Computed values

- cubic BST50 (BaSrTi2O6) in Fm-3m, No. 225: PET-OMAD-S+D3(BJ) (machine-learned potential) (remark: doubtful: the cell and its end members may not have kept one structure) enthalpy of mixing ΔH_mix from the R-3c end members SrTiO3 and BaTiO3 7.150 meV/atom